Calculated properties

With PBEsol on HSE06 geometries, we obtain for the Mo_{Hf} defect in monoclinic HfO2 (charge -1, spin 3/2, about C1 symmetry, nucleus: Mo with 6 O at 2.02 to 2.24 Å, part of the defect and with the most spin) (remark: transition-metal guests' couplings missed their lab check; the orbital term is left out, and may be large) an isotropic ⁹⁵Mo hyperfine coupling a of 63.0 MHz and an axial ⁹⁵Mo hyperfine coupling b (A∥ = a + 2b) of -2.35 MHz.